Simulation summary

At the r2SCAN+rVV10 level, Pt₃NiSe₈ in R3̄m, no. 166 shows a shear modulus of elasticity of 20.4 GPa, a modulus of elasticity of 52.8 GPa, a Poisson ratio of 0.29, a density ρ of 8.08 g/cc, a K of 29.9 GPa and a universal elastic anisotropy index of 6.8.
At the r2SCAN level, Ga₂PdMg₃Y₃ in P6̄2m, no. 189 shows a shear modulus of elasticity of 41.8 GPa, a modulus of elasticity of 104 GPa, a Poisson ratio of 0.25, a density ρ of 4.85 g/cc, a K of 68.2 GPa and a universal elastic anisotropy index of 0.54.